Calculated properties

triclinic Al10GaInN6P6 (P1) was studied in PBEsol, where its energy of mixing from GaAl5N3P3 and InAl5N3P3 in the Cm structure equals 2.815 meV/atom.